DFT results

ωB97M-V//ωB97X-D3(BJ) gives the gas-phase dissociation CF2=C=CF2⁻ → C3F3⁻ + F (parent molecule: tetrafluoroallene) (remark: not checked against measurements) a dissociation energy D_0 of 3.56 eV. r2SCAN+rVV10 on rescaled r2SCAN geometries predicts that a hydrogen interstitial defect (H_i) in RuTi in Pm-3m (lowest-energy site, H coordinated by 2 Ru and 2 Ti, relative to gas-phase H2) (remark: not checked against measurements) has an energy of solution ΔE_sol (ZPE not included) of 0.49 eV and a solution energy with zero-point vibrational energy (ZPVE) evaluated at the r2SCAN level of 0.58 eV. r2SCAN with HSE06 band edges predicts that a molybdenum dopant on a hafnium site (Mo_Hf) in zircon-type HfSiO4 (remark: less sure for a partly filled d or f shell; an unsure finite-size correction; the carriers may be the host's own; a charge may not be stable; the host's gap may be too narrow) has an E(-/4-) - E_VBM of 6.58 eV and an E_CBM - E(-/4-) of 0.67 eV. HSE06 predicts that interstitial Cr in 4H-SiC in P63mc has a d_min(Cr–C), q = +3 of 2.04 Å, a d_min(Cr–C), q = +2 of 2.09 Å, a d_min(Cr–Si), q = +1 of 2.12 Å and a d_min(Cr–Si), q = 0 of 2.12 Å. ωB97M-V//ωB97X-D3(BJ) predicts that the O-atom transfer MoOCl3(g) + CO(g) → MoCl3(g) + CO2(g) (remark: this method missed its lab check on activation energies) has an enthalpy of activation at 298 K (doublet pathway, from separated reactants) of 145.5 kJ mol⁻¹. ωB97X-D3(BJ) predicts that gaseous Hf(NMe2)3(OH)⁺ (doublet, cation of: tris(dimethylamido)(hydroxo)hafnium) has a zero-point energy correction of 7.019 eV. rev-vdW-DF2 gives atomic bromine adsorbed on molybdenum (110) with bromine preadsorbed at 6.2 atoms/nm² (slab area 1.12 × 10⁻¹⁴ cm² per cell) a Bader net charge Q_ads of -0.48 e, an adsorption-induced work function shift Δφ of 0.01 eV and a highest harmonic vibrational frequency of the adsorbate of 159 cm^-1. rev-vdW-DF2//r2SCAN+rVV10 predicts that the reaction HfCp(OMe)3 → C8H13HfO3* + H* (by C-H scission; HfCp(OMe)3 = (cyclopentadienyl)trimethoxohafnium) at a full inhibitor layer of acetylacetone (enol) (bound by Hacac → C5H7O2* + ½ H2; 2.7 per nm²), less one molecule per cell, on bare W(110) slab (1.48 nm² of surface per supercell) (remark: not checked against measurements; from a constrained structure, not a true saddle) has an ETS relative to the separated reactants of -0.80 eV, a surface reaction barrier starting from the adsorbed state of 1.08 eV and a ΔETS, inhibited minus uninhibited surface, each at its best site of 1.87 eV. r2SCAN+rVV10 gives a Cl atom (in Cl2Hf; bonded to Hf, and to Hf of the surface) of the adsorbed product of the step O-H* + O-HfCl3* → (O)2HfCl2* + HCl (earlier: HfCl4 binds at O-H and loses Cl as HCl) on OH-terminated m-HfO2(-111) (terminal OH: 2.3 nm⁻², bridging OH: 2.3 nm⁻²) (coverage = 0.76/nm2) (remark: the product may have lower forms) a Cl–Hf bond length of 2.39 Å, a Cl–Hf(surf) bond length of 3.11 Å and a vertical distance above the highest heavy atom of the adsorbate-free surface of 1.4 Å. HSE06 predicts that a hydrogen–hydrogen defect pair (H_i–H_i) in rutile TiO2 (charge +1, spin 1/2, about C1 symmetry, nucleus: Ti with 6 O at 1.87 to 2.03 Å, 2.87 Å from the atom with the most spin) (remark: this charge is never the stable one) has a Voronoi spin population of the atom of 0.072 electrons, a s-projected spin magnetization within the atom's PAW sphere of 0.001 electrons and a d contribution to the site's PAW-sphere spin magnetisation of 0.072 electrons. RPBE predicts that a single Au adatom on Au(111) (remark: the same calculation in r2SCAN+rVV10 missed its lab check on barriers) has an Ed (hopping, easiest direction) of 0.117 eV. r2SCAN+rVV10 gives the reaction SiH2Cl* → SiH* + HCl(g) (elimination from an adsorbed fragment; the group's Cl leaves with one of its own H atoms) at two bonded surface atoms (Ge-SiH2Cl and Ge-H) on otherwise H-covered Si(110) (1.25 nm² cell) (remark: not checked against measurements) an activation energy barrier (Ea) of 2.74 eV, a reverse barrier height with respect to the products in their adsorbed state of 0.04 eV and a ΔE‡_overall, largest rise from any state to a subsequent one, desorption step included of 2.98 eV. PBEsol on rescaled r2SCAN geometries predicts that an unsupported Ø 0.87 nm nanowire with [10-10] axial orientation, made of Os in P6_3/mmc (20 atoms in one repeat length) (remark: this method missed its lab check on elements' work functions) has a WF of 4.80 eV. RPBE//r2SCAN+rVV10 gives the reaction HfCl2* + F* + SiCl4(g) → HfCl3* + SiFCl3(g) at a top Hf atom (originally bonded to 6 F) on amorphous HfF4 (periodic surface cell, 1.39 nm² in area) (remark: not checked against measurements; a state may be metastable; one site of one small amorphous model) an energy change on ligand uptake of 0.07 eV. ωB97M-V//PBE0-D3(BJ) predicts that the gas-phase reaction TiCl3(OtBu) → TiCl3(OH) + Me2C=CH2 (remark: not checked against measurements) has a molar enthalpy of reaction, Δ_rH_m, at 298 K of 92.3 kJ mol⁻¹, a ΔG_rxn at 298 K and 1 bar of 37 kJ mol⁻¹, a ΔG_rxn at 500 K and 1 bar of -3 kJ mol⁻¹ and a ΔG_rxn at 700 K and 1 bar of -43 kJ mol⁻¹. DD-r2SCAN gives a silicon dopant on a zirconium site (Si_Zr) in monoclinic ZrO2 in P2_1/c (most stable geometry for each charge state) (remark: not checked against measurements) a V_rel (q = +1, EF = VBM) of 9.9 Å³ and a relaxation volume at charge +1, Fermi level at the bottom of the conduction band of 10.2 Å³.